Computed values

| formula | symmetry | theory | volume [Å³ per atom] |
|---|---|---|---|
| TiIr2Zn | Fm-3m | DFT-r2SCAN | 14.1 |
| Ba2BiCdO6 | Fm-3m | DFT-r2SCAN | 15.4 |
| Th3As4 | I-43d | r2SCAN+rVV10 | 25.0 |
| Cs2NaAs3O9 | R3 | DFT-r2SCAN | 19.0 |
| HfTaB2 | Amm2 | DFT-r2SCAN | 12.0 |
| Ag3Cd2In | P2/c | DFT-r2SCAN | 19.2 |
| Rb2GeSbOS3I | P2_1 | r2SCAN+rVV10 | 29.4 |
| Ti4N3 | Pm-3m | DFT-r2SCAN | 10.7 |